Computed values

[DFT-HSE06] K4SnSe4 in Pnma, orthorhombic: calculated band gap = 2.67 eV